{"compound": "tau-boride Al3Co20B6", "method": "DFT (r2SCAN)", "rms atomic displacement of cobalt per Cartesian direction at 298 K [Å]": 0.064, "rms atomic displacement of aluminum per Cartesian direction at 298 K [Å]": 0.081, "rms atomic displacement of boron per Cartesian direction at 298 K [Å]": 0.073}
{"compound": "Cr2O3", "space_group": "R-3c, No. 167", "method": "r2SCAN+U", "rms atomic displacement of chromium per Cartesian direction at 298 K [Å]": 0.052, "rms atomic displacement of oxygen per Cartesian direction at 298 K [Å]": 0.062}
{"compound": "Mn2S3O12", "space_group": "R-3, No. 148", "method": "r2SCAN+U", "rms atomic displacement of manganese per Cartesian direction at 298 K [Å]": 0.080, "rms atomic displacement of sulfur per Cartesian direction at 298 K [Å]": 0.081, "rms atomic displacement of oxygen per Cartesian direction at 298 K [Å]": 0.110}
{"compound": "Pd3Sr2O8", "space_group": "C2/m, No. 12", "method": "DFT (r2SCAN)", "rms atomic displacement of strontium per Cartesian direction at 298 K [Å]": 0.082, "rms atomic displacement of palladium per Cartesian direction at 298 K [Å]": 0.066, "rms atomic displacement of oxygen per Cartesian direction at 298 K [Å]": 0.087}
{"compound": "MnNaSb", "space_group": "P4/nmm, No. 129", "method": "DFT (r2SCAN)", "rms atomic displacement of sodium per Cartesian direction at 298 K [Å]": 0.149, "rms atomic displacement of manganese per Cartesian direction at 298 K [Å]": 0.109, "rms atomic displacement of antimony per Cartesian direction at 298 K [Å]": 0.105}
{"compound": "Nd2Ru2O7", "space_group": "Fd-3m", "method": "DFT (r2SCAN)", "rms atomic displacement of neodymium per Cartesian direction at 298 K [Å]": 0.080, "rms atomic displacement of ruthenium per Cartesian direction at 298 K [Å]": 0.054, "rms atomic displacement of oxygen per Cartesian direction at 298 K [Å]": 0.073}
{"compound": "Mo3W", "space_group": "R-3m, No. 166", "method": "DFT (r2SCAN)", "rms atomic displacement of tungsten per Cartesian direction at 298 K [Å]": 0.049, "rms atomic displacement of molybdenum per Cartesian direction at 298 K [Å]": 0.051}
{"compound": "RuP2O7", "space_group": "P-1", "method": "DFT (r2SCAN)", "rms atomic displacement of ruthenium per Cartesian direction at 298 K [Å]": 0.062, "rms atomic displacement of phosphorus per Cartesian direction at 298 K [Å]": 0.069, "rms atomic displacement of oxygen per Cartesian direction at 298 K [Å]": 0.093}
{"compound": "aluminate sodalite Al6Cd4O12Te", "method": "DFT (r2SCAN)", "rms atomic displacement of cadmium per Cartesian direction at 298 K [Å]": 0.098, "rms atomic displacement of aluminum per Cartesian direction at 298 K [Å]": 0.077, "rms atomic displacement of oxygen per Cartesian direction at 298 K [Å]": 0.097, "rms atomic displacement of tellurium per Cartesian direction at 298 K [Å]": 0.102}
{"compound": "Rb2MnP2S6", "space_group": "P21/c", "method": "r2SCAN+rVV10", "rms atomic displacement of rubidium per Cartesian direction at 298 K [Å]": 0.184, "rms atomic displacement of manganese per Cartesian direction at 298 K [Å]": 0.144, "rms atomic displacement of phosphorus per Cartesian direction at 298 K [Å]": 0.117, "rms atomic displacement of sulfur per Cartesian direction at 298 K [Å]": 0.146}
{"compound": "RbLuS2", "space_group": "R-3m", "method": "r2SCAN+rVV10", "rms atomic displacement of rubidium per Cartesian direction at 298 K [Å]": 0.118, "rms atomic displacement of lutetium per Cartesian direction at 298 K [Å]": 0.084, "rms atomic displacement of sulfur per Cartesian direction at 298 K [Å]": 0.088}
{"compound": "SnSr4Se5", "space_group": "I4, No. 79", "method": "r2SCAN+rVV10", "rms atomic displacement of strontium per Cartesian direction at 298 K [Å]": 0.102, "rms atomic displacement of tin per Cartesian direction at 298 K [Å]": 0.127, "rms atomic displacement of selenium per Cartesian direction at 298 K [Å]": 0.104}
{"compound": "Cu4La4O4Se3S", "space_group": "P4mm, No. 99", "method": "DFT (r2SCAN)", "rms atomic displacement of lanthanum per Cartesian direction at 298 K [Å]": 0.076, "rms atomic displacement of copper per Cartesian direction at 298 K [Å]": 0.144, "rms atomic displacement of oxygen per Cartesian direction at 298 K [Å]": 0.084, "rms atomic displacement of selenium per Cartesian direction at 298 K [Å]": 0.095, "rms atomic displacement of sulfur per Cartesian direction at 298 K [Å]": 0.100}
{"compound": "KLi6IrO6", "space_group": "R-3m", "method": "DFT (r2SCAN)", "rms atomic displacement of potassium per Cartesian direction at 298 K [Å]": 0.122, "rms atomic displacement of lithium per Cartesian direction at 298 K [Å]": 0.099, "rms atomic displacement of iridium per Cartesian direction at 298 K [Å]": 0.058, "rms atomic displacement of oxygen per Cartesian direction at 298 K [Å]": 0.080}
{"compound": "AlTi5Sb2", "space_group": "I4/mcm, No. 140", "method": "DFT (r2SCAN)", "rms atomic displacement of titanium per Cartesian direction at 298 K [Å]": 0.075, "rms atomic displacement of aluminum per Cartesian direction at 298 K [Å]": 0.072, "rms atomic displacement of antimony per Cartesian direction at 298 K [Å]": 0.073}
{"compound": "La3SbO3", "space_group": "C2/m, No. 12", "method": "DFT (r2SCAN)", "rms atomic displacement of lanthanum per Cartesian direction at 298 K [Å]": 0.083, "rms atomic displacement of antimony per Cartesian direction at 298 K [Å]": 0.092, "rms atomic displacement of oxygen per Cartesian direction at 298 K [Å]": 0.098}
{"compound": "In(TeO3)F", "space_group": "P21/c", "method": "r2SCAN+rVV10", "rms atomic displacement of indium per Cartesian direction at 298 K [Å]": 0.088, "rms atomic displacement of tellurium per Cartesian direction at 298 K [Å]": 0.087, "rms atomic displacement of oxygen per Cartesian direction at 298 K [Å]": 0.106, "rms atomic displacement of fluorine per Cartesian direction at 298 K [Å]": 0.131}
{"compound": "Co3Ga4", "space_group": "R-3m", "method": "DFT (r2SCAN)", "rms atomic displacement of cobalt per Cartesian direction at 298 K [Å]": 0.073, "rms atomic displacement of gallium per Cartesian direction at 298 K [Å]": 0.076}
{"compound": "AlCa3N3", "space_group": "P2_1/c, No. 14", "method": "DFT (r2SCAN)", "rms atomic displacement of calcium per Cartesian direction at 298 K [Å]": 0.087, "rms atomic displacement of aluminum per Cartesian direction at 298 K [Å]": 0.066, "rms atomic displacement of nitrogen per Cartesian direction at 298 K [Å]": 0.086}
{"compound": "Cs2PbN2O6Cl2", "space_group": "I4_1/amd, No. 141", "method": "DFT (r2SCAN)", "rms atomic displacement of cesium per Cartesian direction at 298 K [Å]": 0.193, "rms atomic displacement of lead per Cartesian direction at 298 K [Å]": 0.128, "rms atomic displacement of nitrogen per Cartesian direction at 298 K [Å]": 0.148, "rms atomic displacement of chlorine per Cartesian direction at 298 K [Å]": 0.181, "rms atomic displacement of oxygen per Cartesian direction at 298 K [Å]": 0.182}
{"compound": "SrGe2O5", "space_group": "P-1", "method": "DFT (r2SCAN)", "rms atomic displacement of strontium per Cartesian direction at 298 K [Å]": 0.079, "rms atomic displacement of germanium per Cartesian direction at 298 K [Å]": 0.062, "rms atomic displacement of oxygen per Cartesian direction at 298 K [Å]": 0.078}
{"compound": "SnIn2Te", "space_group": "I-42d, No. 122", "method": "r2SCAN+rVV10", "rms atomic displacement of indium per Cartesian direction at 298 K [Å]": 0.146, "rms atomic displacement of tin per Cartesian direction at 298 K [Å]": 0.139, "rms atomic displacement of tellurium per Cartesian direction at 298 K [Å]": 0.128}
{"compound": "PbSb2O6-type SrSb2O6", "space_group": "P-31m, No. 162", "method": "DFT (r2SCAN)", "rms atomic displacement of strontium per Cartesian direction at 298 K [Å]": 0.087, "rms atomic displacement of antimony per Cartesian direction at 298 K [Å]": 0.066, "rms atomic displacement of oxygen per Cartesian direction at 298 K [Å]": 0.087}
{"compound": "TaOI2", "space_group": "C2/m", "method": "r2SCAN+rVV10", "rms atomic displacement of tantalum per Cartesian direction at 298 K [Å]": 0.083, "rms atomic displacement of oxygen per Cartesian direction at 298 K [Å]": 0.100, "rms atomic displacement of iodine per Cartesian direction at 298 K [Å]": 0.103}
{"compound": "RbV(SO4)2", "space_group": "R-3", "method": "r2SCAN+U", "rms atomic displacement of rubidium per Cartesian direction at 298 K [Å]": 0.157, "rms atomic displacement of vanadium per Cartesian direction at 298 K [Å]": 0.092, "rms atomic displacement of sulfur per Cartesian direction at 298 K [Å]": 0.093, "rms atomic displacement of oxygen per Cartesian direction at 298 K [Å]": 0.118}
{"compound": "BaPdO2", "space_group": "Cmcm", "method": "DFT (r2SCAN)", "rms atomic displacement of barium per Cartesian direction at 298 K [Å]": 0.091, "rms atomic displacement of palladium per Cartesian direction at 298 K [Å]": 0.082, "rms atomic displacement of oxygen per Cartesian direction at 298 K [Å]": 0.102}
{"compound": "PrSF", "space_group": "P4/nmm, No. 129", "method": "DFT (r2SCAN)", "rms atomic displacement of praseodymium per Cartesian direction at 298 K [Å]": 0.071, "rms atomic displacement of sulfur per Cartesian direction at 298 K [Å]": 0.079, "rms atomic displacement of fluorine per Cartesian direction at 298 K [Å]": 0.091}
{"compound": "Ge3F8", "space_group": "P2_1/c, No. 14", "method": "r2SCAN+rVV10", "rms atomic displacement of germanium per Cartesian direction at 298 K [Å]": 0.117, "rms atomic displacement of fluorine per Cartesian direction at 298 K [Å]": 0.132}
{"compound": "HfZrSi2O8", "space_group": "I-4m2", "method": "DFT (r2SCAN)", "rms atomic displacement of hafnium per Cartesian direction at 298 K [Å]": 0.051, "rms atomic displacement of zirconium per Cartesian direction at 298 K [Å]": 0.051, "rms atomic displacement of silicon per Cartesian direction at 298 K [Å]": 0.053, "rms atomic displacement of oxygen per Cartesian direction at 298 K [Å]": 0.072}
{"compound": "Fe2Ba2OS2F2", "space_group": "I4/mmm, No. 139", "method": "DFT (r2SCAN)", "rms atomic displacement of barium per Cartesian direction at 298 K [Å]": 0.088, "rms atomic displacement of iron per Cartesian direction at 298 K [Å]": 0.099, "rms atomic displacement of oxygen per Cartesian direction at 298 K [Å]": 0.097, "rms atomic displacement of sulfur per Cartesian direction at 298 K [Å]": 0.091, "rms atomic displacement of fluorine per Cartesian direction at 298 K [Å]": 0.104}
{"compound": "SnZrBa2O6", "space_group": "Fm-3m, No. 225", "method": "DFT (r2SCAN)", "rms atomic displacement of barium per Cartesian direction at 298 K [Å]": 0.078, "rms atomic displacement of zirconium per Cartesian direction at 298 K [Å]": 0.054, "rms atomic displacement of tin per Cartesian direction at 298 K [Å]": 0.050, "rms atomic displacement of oxygen per Cartesian direction at 298 K [Å]": 0.088}
{"compound": "InNaBr4", "space_group": "P2_12_12_1, No. 19", "method": "r2SCAN+rVV10", "rms atomic displacement of sodium per Cartesian direction at 298 K [Å]": 0.228, "rms atomic displacement of indium per Cartesian direction at 298 K [Å]": 0.163, "rms atomic displacement of bromine per Cartesian direction at 298 K [Å]": 0.183}